gaseous MoCl(CO)4, name: tetracarbonylchloromolybdenum; ωB97X-D3(BJ); maximum C-Mo-Cl angle: 134 °